Computed values

a T-phase (P42/nmc) Hf0.5Zr0.5O2 (001) film with 7 layers of metal ions and vacuum on both sides (Miller indices referred to a 3.6 × 3.6 × 5.2 Å cell, alternating Hf and Zr planes, clean surface) was studied in HSE06 on r2SCAN+rVV10 geometries (remark: not checked against measurements; the k-mesh can miss a band edge), where its IP (average of both sides) equals 8.34 eV, its electron affinity averaged over both surfaces equals 3.16 eV and its theoretical electronic band gap (counting any surface states) equals 5.18 eV.

Within one-shot HSE06 on r2SCAN+rVV10 orbitals and geometries, a free-standing (100) film of 6 cation layers cut from monoclinic (P21/c) HfO2 (with 2 × (O replaced by 2 F) on each face per 27 Å² cell) (remark: not checked against measurements; the k-mesh can miss a band edge) is found to have an IP (average of both sides) of 7.98 eV, an electron affinity averaged over both surfaces of 2.26 eV and a theoretical electronic band gap (counting any surface states) of 5.71 eV.

a free-standing (100) film of 6 cation layers cut from polar orthorhombic (Pca21) ZrO2 (polar axis c, bare) was studied in r2SCAN+rVV10 (remark: the same calculation in HSE06 missed its lab check; the k-mesh can miss a band edge), where its IP (bulk VBM, average of both sides) equals 7.78 eV.

brookite TiO2(001) (Pbca, free-standing slab, 5 cation layers) (orientation given in the axes of a 9.2 × 5.4 × 5.1 Å cell, both faces clean) was studied in r2SCAN+rVV10 (remark: the same calculation in HSE06 missed its lab check; the k-mesh can miss a band edge), where its IP (bulk VBM, average of both sides) equals 7.48 eV.